## orthorhombic CuNb₁₆Pt (No. 65)
r²SCAN+SOC results
remark: doubtful: it includes the strain energy of another functional's geometry
energy of mixing from Nb8Pt and Nb8Cu in the Fmmm structure: 1.123 meV/atom